K2Li8NbSbO10 in P1; r²SCAN (remark: doubtful); hole mass (harmonic mean over directions): 2.646 m_e
WHfTe$_4$, two-dimensional crystal; SevenNet-0 (machine-learned potential); energy of formation: -0.45 eV per atom
t-Te; PBEsol; shear modulus (Hill average): 23.41 GPa; Young's modulus (Hill average): 57.79 GPa; elastic constant C11: 53.27 GPa; elastic constant C12: 12.91 GPa; elastic constant C13: 33.44 GPa; elastic constant C33: 88.08 GPa [measured: shear modulus = 16 GPa (trigonal), Young's modulus = 41 GPa, C11 = 32.57 GPa (trigonal, single crystal, 298 K), C12 = 9 GPa (single crystal, 293 K, ultrasonic), C13 = 24.9 GPa (trigonal, single crystal, constant electric field), C33 = 72.2 GPa (trigonal, adiabatic)]
rhombohedral La$_2$PbSnO$_6$ in R$\bar{3}$, rhombohedral, in the La$_2$PbTiO$_6$ lattice; r2SCAN0; calculated smallest direct gap: 4.483 eV